{"formula": "Mo1 N4 W1", "sg": "P-6m2, no. 187", "xc": "PBE0", "computed band gap [eV]": 2.0}
{"formula": "cesium uranyl bromide (Cs2UO2Br4)", "sg": "C2/m, no. 12", "xc": "BEEF-vdW", "lowest optical phonon at the zone centre (negative if imaginary) [cm⁻¹]": 28.44}
{"formula": "Cd1 Hg2 S5 Zn2", "sg": "R3m, no. 160", "xc": "vdW-DF2", "formation energy [eV/atom]": -0.5}
{"formula": "Ag1 Sn1", "sg": "R-3m, no. 166", "xc": "r2SCAN", "density [g/cm³]": 8.603, "mean distance to the nearest neighbour [Å]": 2.953, "lattice constant a [Å]": 3.373, "lattice constant c [Å]": 13.32, "shortest distance from Sn to another atom [Å]": 2.953}